r²SCAN shifted to the HSE06 gap run on YMgScS4 (space group Imma, no. 74) finished: theoretical onset energy in excess of the band gap Eg = 0.46 eV, absorption threshold for vertical transitions at α = 10 μm⁻¹ = 3.65 eV, optical absorption coefficient for vertical transitions at a wavelength of 589 nm = 0.00 per μm, maximum theoretical PV efficiency for a 0.5-micrometer-thick absorber (direct absorption only) = 3.5 %
r2SCAN run on ordered Mg0.625Zn0.375 (space group I4/mmm, no. 139) finished: spectral reflectance R(λ) at 450 nm = 88 %, spectral reflectance R(λ) at 550 nm = 87 %, spectral reflectance R(λ) at 633 nm = 87 %, spectral reflectance R(λ) at 650 nm = 87 %